First-principles data

| Compound | Symmetry | System | Method | Remark | Result | observed |
|---|---|---|---|---|---|---|
| Sr2MgWO6 | I4/m | - | r2SCAN meta-GGA | - | volume 12.4 Å³ per atom | - |
| gallium fluoride (GaF3) | R-3c | - | rSCAN | - | mean electron mass 0.50 electron masses | - |
| intermetallic Fe2CoNi | P-6m2 | - | EAM (force field) | - | lowest optical phonon at the zone centre (negative if imaginary) 78.74 cm⁻¹ | - |
| GeSi11 | C2 | +0.75% shear strain between [100] and [010] | DFT (PBEsol) | - | hole mass (harmonic mean over directions) 0.206 m_e | - |
| ordered CdScIn0.5Ga0.5O4 | C2/m | -2% biaxial strain in the (010) plane | DFT (PBE) | - | calculated smallest direct gap 1.853 eV | - |
| scandium lutetium nitride (Sc3LuN) | Pm-3m | on the lattice of Sc3InN | PET-OMat-S (machine-learned potential) | without LO-TO splitting | top optical phonon 399 cm⁻¹ | - |
| orthorhombic FeS2 | - | +2% biaxial strain in the (001) plane, other dimensions held | DFT (PBE) | - | lowest optical phonon at the zone centre (negative if imaginary) 193.9 cm⁻¹ | - |
| copper nickel zirconium fluoride (Cu2NiZr2F14) | C2/m | - | PBE+U | - | net moment 0.10 μB per atom | - |
| zinc blende BeO | - | - | HSE06@PBE | - | calculated smallest direct gap 9.458 eV | BeO (P63mc): band gap = 10.4 eV |
| ZrV2SSe5 | P3m1 | -3.6% biaxial strain in the (0001) plane, other dimensions held | r2SCAN meta-GGA | - | net moment 0.23 μB per atom | - |
| 1T-PtTe2 | - | - | PBE+D3(BJ) | without LO-TO splitting | top optical phonon 170 cm⁻¹ | - |
| lutetium fluoride (LuF3) | P-3m1 | at 8 GPa | PBE+D3 | - | volume 13.1 Å³ per atom | - |